Computed values

compound  case  theory  remark  result
B_Ta in a-Ta36Si14N50  average over sites  RPBE on r2SCAN geometries  not checked against measurements; a learned potential made the glass; only 1 site gave a value; sites were chosen for an easy hop of the host's atom  barrier to hop into a neighbouring Ta vacancy 0.62 eV
Al on Ta's site in amorphous Ta50N32O18  mean over sites  RPBE on r2SCAN geometries  not checked against measurements; a learned potential made the glass; other atoms move most in some hops; some hops don't start from their lowest state; sites were chosen for an easy hop of the host's atom  barrier to hop into a neighbouring Ta vacancy 0.68 eV; activation energy of the vacancy hop relative to Ta's own (barrier difference less binding) -1.11 eV
Au_Ta in a-Ta50N32O18  average over sites  RPBE on r2SCAN geometries  not checked against measurements; a learned potential made the glass; only 2 sites gave a value; sites were chosen for an easy hop of the host's atom  barrier to hop into a neighbouring Ta vacancy 2.08 eV
Cu_Ta in a-Ta50C25N25  average over sites  PBEsol on r2SCAN geometries  not checked against measurements; a learned potential made the glass; only 2 sites gave a value; sites were chosen for an easy hop of the host's atom  barrier to hop into a neighbouring Ta vacancy 0.40 eV
Pt_Ta in a-Ta4N5  average over sites  r2SCAN meta-GGA  not checked against measurements; a learned potential made the glass; other atoms move most in some hops; some hops don't start from their lowest state; sites were chosen for an easy hop of the host's atom  barrier to hop into a neighbouring Ta vacancy 1.32 eV
P_Ta in a-Ta4N5  average over sites  PBEsol on r2SCAN geometries  not checked against measurements; a learned potential made the glass; sites were chosen for an easy hop of the host's atom  barrier to hop into a neighbouring Ta vacancy 0.96 eV
Al_Ta in a-TaC  average over sites  r2SCAN meta-GGA  not checked against measurements; a learned potential made the glass; some hops don't start from their lowest state; some hops end in hardly any well; sites were chosen for an easy hop of the host's atom  barrier to hop into a neighbouring Ta vacancy 0.34 eV
La_Ta in a-Ta50Si20N30  average over sites  PBEsol on r2SCAN geometries  not checked against measurements; a learned potential made the glass; some hops end in hardly any well; only 1 site gave a value; sites were chosen for an easy hop of the host's atom  barrier to hop into a neighbouring Ta vacancy 1.27 eV; activation energy of the vacancy hop relative to Ta's own (barrier difference less binding) -1.66 eV